Computed values

Formula; System; Method; Remark; Gibbs free energy change on adsorption (harmonic) at 200 °C and 10 Pa [eV]; Gibbs free energy change on adsorption (harmonic) at 300 °C and 10 Pa [eV]; Gibbs free energy change on adsorption (harmonic) at 400 °C and 10 Pa [eV]
bromine adatom on the (321) surface of molybdenum; -; r2SCAN+rVV10//rev-vdW-DF2; the same calculation in rev-vdW-DF2 missed its lab check on binding energies; -3.47; -3.27; -3.06
N2H4 on Ru(10-11); -; rev-vdW-DF2; this method missed its lab check on binding energies; -0.54; -0.28; -0.02
Zn(Me-amd)(C2H5) adsorbed on Ni(111); Me-amd: N,N'-dimethylacetamidinate; r2SCAN+rVV10//rev-vdW-DF2; "the same calculation in rev-vdW-DF2 missed its lab check on binding energies; some starts fell apart, so it may be short-lived"; -1.25; -0.91; -0.57
SiCl3N(CH3)2 adsorbed on Si-terminated C49-TiSi2(021) (axes a < c < b); -; optB88-vdW//rev-vdW-DF2; the same calculation in rev-vdW-DF2 missed its lab check on binding energies; 0.56; 0.83; 1.10
BH3 on Co(0001); -; r2SCAN+rVV10//rev-vdW-DF2; the same calculation in rev-vdW-DF2 missed its lab check on binding energies; -1.26; -1.02; -0.77
MoOCl(ads) on hex. MoSi2(10-11) (Si-term.); -; r2SCAN+rVV10//rev-vdW-DF2; the same calculation in rev-vdW-DF2 missed its lab check on binding energies; -3.81; -3.50; -3.20
PH3 on Rh(211); -; rev-vdW-DF2; this method missed its lab check on binding energies; -0.57; -0.35; -0.14
Ti(CH3)2Cp2 adsorbed on Al-terminated Al3Ti(110); -; r2SCAN+rVV10//rev-vdW-DF2; "the same calculation in rev-vdW-DF2 missed its lab check on binding energies; some starts fell apart, so it may be short-lived"; 0.66; 0.92; 1.19
CH3CH(CH3)OH on W(110); -; optB88-vdW//rev-vdW-DF2; the same calculation in rev-vdW-DF2 missed its lab check on binding energies; 0.14; 0.39; 0.63
CH3CHCHN(CH3)CH3(ads) on Al-terminated CuAl2(001), θ phase; -; rev-vdW-DF2; this method missed its lab check on binding energies; -0.07; 0.24; 0.55
H2O on Co/Si-terminated CoSi(100); -; optB88-vdW//rev-vdW-DF2; the same calculation in rev-vdW-DF2 missed its lab check on binding energies; 0.45; 0.67; 0.88
NH3 adsorbed on Ir(111); -; RPBE//rev-vdW-DF2; the same calculation in rev-vdW-DF2 missed its lab check on binding energies; 0.43; 0.65; 0.87
SiI3OC(CH3)(CHC(CH3)(O)) adsorbed on the silicon-terminated (011) surface of PtSi (indexed with b < a < c); -; optB88-vdW//rev-vdW-DF2; "the same calculation in rev-vdW-DF2 missed its lab check on binding energies; a lower, chelated state may have been missed"; -1.36; -1.03; -0.71
CH2NH adsorbate on CoSi2(111), Si-terminated; -; rev-vdW-DF2; this method missed its lab check on binding energies; -0.25; 0.02; 0.30
CH3NCH2 adsorbate on RuAl(100), Al-terminated; -; r2SCAN+rVV10//rev-vdW-DF2; the same calculation in rev-vdW-DF2 missed its lab check on binding energies; -0.22; 0.05; 0.32
CH3CH2CH2CH3 adsorbed on Ru/Si-terminated CsCl-type RuSi(110); -; optB88-vdW//rev-vdW-DF2; the same calculation in rev-vdW-DF2 missed its lab check on binding energies; 0.60; 0.84; 1.07
surface-bound cyclo-CH2CH2CH2CHCH on Si-terminated, (210)-oriented TiSi (unit cell with b < c < a); -; optB88-vdW//rev-vdW-DF2; the same calculation in rev-vdW-DF2 missed its lab check on binding energies; 0.36; 0.62; 0.87
AlH3(N(CH3)3)* on mixed Al/Sc-terminated Al3Sc(111); -; RPBE//rev-vdW-DF2; "the same calculation in rev-vdW-DF2 missed its lab check on binding energies; some starts fell apart, so it may be short-lived"; 0.60; 0.86; 1.12